Calculated properties

When the aqueous cleavage of the Ge-Si bond of Ge(OH)2-Si on an edge of a ten-atom cage cut from silicon and capped with H, as on a (100) face, with Si elsewhere (a cluster model of SiGe) by HF (explicit solvation by 3 further H2O, 1 mol dm⁻³ etchant, by an associative mechanism) is calculated with ωB97M-V/SMD//B3LYP-D4 (remark: this method missed its lab check; ωB97M-V's barriers for Ge and SiGe are far above those from measured etch rates), the gas-phase electronic term ΔE‡_gas of the Gibbs energy of activation at 25 °C is 95.0 kJ/mol, the ΔΔG‡_solv (continuum model, 25 °C) is -6.4 kJ/mol, the zero-point energy contribution to the Gibbs free energy of activation at 25 °C is -10.5 kJ/mol, the ΔH‡_thermal (25 °C, excl. ZPE) is -0.1 kJ/mol and the −TΔ‡S (25 °C) is 50.6 kJ/mol.
We ran r2SCAN on a Ga atom (with a share of the trapped electrons; neighbours O at 1.88, 1.89 and 1.93 Å; nearest metal Zn at 2.51 Å; 1.76 Å from the defect) at an O vacancy (charge 0; the missing O was bonded to 2 In and 1 Ga; nearest metals Zn at 1.5 Å, Ga at 1.8 Å, In at 2.2 Å, In at 2.4 Å and In at 3.7 Å) in amorphous mixed oxide of indium, gallium and zinc in the atomic proportions 1:2:1 (remark: a learned potential made the glass) and found that its number of s electrons gained within the atom's sphere on introducing the defect is 0.08.
We ran r²SCAN + one-dimensional multiphonon theory with HSE06 coupling on Cu on Y's site in cubic Y2O3 (Ia-3) (on the Y site with 6 O neighbours at a mean 2.28 Å, net spin 2 μB at charge +2 and 1 μB at charge +1) (remark: the same atoms are lower as another defect; the spin is unsure; one charge would lose its carrier to a band; the host also self-traps holes; from an extrapolated curve; such values missed their lab check badly, and real capture can be far faster) and found that its direct MPE hole capture cross section at 300 K (initial charge +1) is 1e-24 cm².
We ran DD-RSH-CAM on Li_Zr in zirconia (#137) (remark: this charge state isn't settled) and found that its magnitude of the Li displacement from its lattice site for defect charge +2 is 0.60 angstrom, its nearest-neighbour Li–O distance, charge state 0 is 1.89 angstrom and its magnitude of the Li displacement from its lattice site for defect charge 0 is 0.61 angstrom.
When the Si_Ga–Al_Ga pair in beta-gallium oxide (#12) (charge +1, at a 6-fold site of Ga and a 4-fold site of Ga, Cs symmetry, local vibrational mode: the 2nd highest of 4) is calculated with RPBE at r²SCAN's lattice (remark: its lab check passed, but had no case like this), the harmonic frequency is 868 cm⁻¹.
We ran rev-vdW-DF2 on bulk diffusion of B in Rh (remark: the same calculation in r2SCAN missed its lab check) and found that its energy penalty for substitutional occupancy by B relative to its most stable state there is 1.29 eV and its energy penalty for interstitial occupancy by B relative to its most stable state there is 0.00 eV.
We ran r²SCAN with a full core hole on an O atom (neighbours Ga at 1.83 Å (which has 4 O), Zn at 1.89 Å (4 O), Ga at 1.92 Å (5 O)) in melt-quenched amorphous InGaZnO₄ (quench rate 270 K/ps) (melt-quench model no. 8, without defects, 1 eV smearing, energy calibration from the experimental ZnO peak position) (remark: such values missed their lab check; a learned potential made the glass) and found that its photon energy at which the O K-edge absorption cross section first reaches 0.25 Mb is 532.51 eV, its O K-edge XAS intensity-weighted average energy (IWAE, 528–548 eV) is 538.89 eV, its X-ray absorption peak energy E_p (O K edge, 1st of 4 peaks) is 534.8 eV, its energy of the 2nd of 4 maxima in the oxygen K-edge X-ray absorption spectrum is 537.8 eV, its O K-edge XAS peak energy E_peak (3rd of 4) is 540.3 eV and its energy position of peak 4 of 4 in the O K-edge X-ray absorption near-edge structure is 544.4 eV.
When an O atom (bonded to 1 In and 2 Ga; 3.30 Å from the defect) at an O vacancy (charge 0; the missing O was bonded to 2 In and 1 Ga; nearest metals In at 1.3 Å, In at 1.8 Å, Ga at 2.9 Å, Zn at 3.3 Å and Zn at 3.5 Å) in amorphous mixed oxide of indium, gallium and zinc in the atomic proportions 1:3:2 is calculated with HSE06 on r²SCAN geometries (remark: such values missed their lab check; a learned potential made the glass), the oxygen-17 quadrupolar coupling C_Q is 5.87 MHz.
We ran HSE06 ΔSCF on HSE06+D3(BJ) geometries on an O atom (bonded to 2 Hf at 1.96 to 2.00 Å with an angle of 107°; 3.9 Å from the defect's centre; 0.8 Å into the amorphous HfO2 from the interface) at a Se vacancy with added 2 H (charge 0; 2.0 Å into the monolayer WSe2 from the interface) in a stack of single-layer WSe₂ with an amorphous HfO₂ overlayer (remark: atoms' shifts narrowly missed their lab check; one small model of the interface) and found that its O 1s core-level shift relative to the same atom in the defect-free structure is 0.13 eV.
When a free-standing 1.11 nm thick (001) film of NiSi (Pnma) (16 atomic layers, both faces Si-terminated and cut 0.59 Å above the next Ni layer, with 5.9 O atoms/nm² adsorbed in an ordered layer on the top face, 300 K, current along [010]) is calculated with PBEsol on rescaled r²SCAN geometries (remark: not checked against measurements), the Sharvin conductance per unit width with E_F shifted by -0.2 eV is 6.17 G₀/nm, the Sharvin conductance per unit width with E_F shifted by -0.1 eV is 5.78 G₀/nm, the Sharvin conductance per unit width with E_F shifted by +0.1 eV is 6.09 G₀/nm and the Sharvin conductance per unit width with E_F shifted by +0.2 eV is 5.85 G₀/nm.
When SiMe3(NMe2) adsorbed on Ge(111), with one Cl on each top Ge atom (molecularly adsorbed at 0.80 per nm²) is calculated with r²SCAN+rVV10, the shortest nonbonded N···Cl distance between adsorbate N and surface Cl is 2.90 angstrom, the largest change in silicon-carbon bond length on adsorption is -0.012 angstrom and the largest change in silicon-nitrogen bond length on adsorption is 0.011 angstrom.
When one NO molecule in amorphous phase of As₂Se₃ (at one supercell's bottleneck, with a closest N–As contact of 2.49 Å and its centre 2.6 Å from the nearest atom of the empty host) is calculated with r²SCAN+rVV10 (remark: not checked against measurements; a learned potential made the glass; the search can miss sites where the gas takes an electron or reacts; the gas only turns or shifts at the saddle; the barrier is only a lower bound for its path), the permeation barrier (highest point on the lowest-barrier path through the glass, relative to the free gas) is 0.35 eV, the overall diffusion barrier along the optimal minimum-energy path (MEP) through the glass, referenced to the lowest-energy site is 0.69 eV and the ZPVE contribution to the permeation energy barrier is 0.04 eV.